formula; space group; case; method; remark; isotropic part of the ¹⁷O hyperfine tensor [MHz]; ¹⁷O anisotropic HFCC A_aniso (A∥ = A_iso + 2A_aniso) [MHz]; ¹⁷O quadrupolar coupling constant CQ [MHz]; Voronoi spin population of the atom [electrons]
monoclinic HfO2; P2_1/c; Sr_Hf-Ti_Hf complex, charge -1, spin 1/2, about C1 symmetry, nucleus: O with 1 Ti at 1.86 Å, 1 Hf at 2.12 Å, 1 O at 2.12 Å and 1 Sr at 2.50 Å, 2.12 Å from the atom with the most spin; DD-PBE0 on HSE06 geometries; this charge is never the stable one; -57.3; -60.8; -5.41; 0.375